Computed values

compound & space group & theory & maximum on-site magnetic moment [Bohr magnetons] & Js [T] & absolute DOS spin polarization at EF [%] & ferromagnetic stabilization energy relative to the lowest competing magnetic order [meV per magnetic atom] \\
\hline
V2BO4 & Pnma & r2SCAN meta-GGA & 1.95 & 0.01 & 73 & -37 \\
Lu2MnPt2 & Cmce & r2SCAN meta-GGA & 3.88 & 0.00 & 0.0 & -127 \\